Simulation summary

Ge3Se12SiSn2 (space group No. 1) by HSE → calculated energy band gap 2.10 eV
Se4SnV (space group No. 12) by N12 → calculated energy band gap 0.00 eV
In4Ga2Sb3As3 (space group P-4m2) by HSE → calculated energy band gap 0.16 eV
Sc2InS (space group R3m), +2.25% shear strain between [0001] and [1-100] by GGA-PBEsol → calculated energy band gap 0.00 eV
dolomite CaMgC2O6 (space group R-3), +0.8% uniaxial strain along [11-20] by rev-vdW-DF2 → calculated energy band gap 5.00 eV
SnGeSi2O8 (space group Pm), on the lattice of TiGeSi2O8 by evGW0@PBEsol → calculated energy band gap 5.64 eV
Al6Pd (space group No. 123) by HSE → calculated energy band gap 0.00 eV
Cd3Hg3SSe5 (space group No. 156) by HSEsol → calculated energy band gap 0.45 eV